ordered Hf1.5Ti0.5Pd [P4mm, #99] / HSE12s / bulk modulus K: 142 GPa
ordered Cd0.25Zn0.75S0.75Se0.25 [R3m, #160] / DFT-PBEsol / bulk modulus K: 69 GPa
Mn2Co4In5Ga [I4/mmm] / SevenNet-l3i5 (machine-learned potential) / bulk modulus K: 107 GPa
ScPtPdZn [I-4m2, #119] / DFT-PBEsol / bulk modulus K: 160 GPa
BaIrNiAg [R3m, #160] / DFT-PBEsol / bulk modulus K: 71 GPa
BaNiZnBr6 [P312, #149] / DFT-PBEsol / bulk modulus K: 32 GPa
HgZn4Te5 [I-4m2] / Stillinger-Weber (force field) / bulk modulus K: 49 GPa
TaWCo4 [Cmmm] / EAM (force field) (remark: doubtful: it relaxed to a cell whose proportions differ from the given one's by over 8%) / bulk modulus K: 189 GPa
Ba2ZrSnO6 [P4/mmm, #123] / DFT-PBEsol / bulk modulus K: 158 GPa
CsCoO2 [P4/nmm, #129] / HISS (remark: not the ground state) / bulk modulus K: 29 GPa
BaIrRhC2 [I-4m2] / PET-OMat-S (machine-learned potential) / bulk modulus K: 121 GPa
Ag2InAlS2Se2 [P1] / MACE-MPA-0 (machine-learned potential) / bulk modulus K: 49 GPa
Ba3GaO [Pm-3m] / DFT-PBEsol / bulk modulus K: 37 GPa
BaCd5 [P6/mmm, #191] / DFT-HSE06 / bulk modulus K: 39 GPa
ordered Hg0.75Zn0.25S0.75Te0.25 [R3m, #160] / DFT-PBEsol / bulk modulus K: 56 GPa
ordered MgS0.2Te0.8 [I-4, #82] / PET-MAD-S 1.6 (machine-learned potential) / bulk modulus K: 39 GPa
CaY2P [R-3m, #166] / DFT-PBEsol / bulk modulus K: 37 GPa
CuScGeS4 [I-4, #82] / PET-OMat-S (machine-learned potential) / bulk modulus K: 38 GPa
Zr2N2O [I4/mmm, #139] / DFT-PBEsol / bulk modulus K: 156 GPa
Mg2Pb3S3Se2 [R-3m, #166] / DFT-PBEsol / bulk modulus K: 62 GPa
Hf2Ti2P [P-3m1, #164] / DFT-PBEsol / bulk modulus K: 114 GPa
Al5NP4 [R3m, #160] / DFT-PBEsol / bulk modulus K: 95 GPa
CoAuIn4 [P4/mmm, #123] / DFT-PBEsol / bulk modulus K: 89 GPa
RbLiMg3O4 [Cm, #8] / DFT-PBEsol / bulk modulus K: 79 GPa